Calculations on VFeCoGa (P4222) with v2-sregTM yield a density of states within about 0.4 eV of the Fermi level of 0.531 states/eV per atom, a spin polarisation near the Fermi level of 57.55 % and a largest spin moment on one atom of 1.023 μB.

Calculations on trigonal ordered Sc4.5In1.5N (P-3m1) with HISS yield a density of states within about 0.4 eV of the Fermi level of 0.696 states/eV per atom.

With r2SCAN, we obtain for Co4ZnIn3 (P4/mmm) a density of states within about 0.2 eV of the Fermi level of 0.552 states/eV per atom, a shear modulus (Hill average) of 76.56 GPa, a Young's modulus (Hill average) of 198.1 GPa, an elastic constant C11 of 226.0 GPa, an elastic constant C12 of 127.0 GPa and an elastic constant C13 of 125.2 GPa.

With PBEsol, we obtain for monoclinic Cr2Pd3Pt5 (Pm) (FM state) a formation energy of -0.10 eV/atom.